With HSE06 hybrid DFT, we obtain for Ga4AlP5 (gallium aluminum phosphide) in I-4m2 (pressurized to 1.5 GPa) a computed minimum direct energy gap of 2.252 eV and a median photon energy of the optical transitions of 5.474 eV.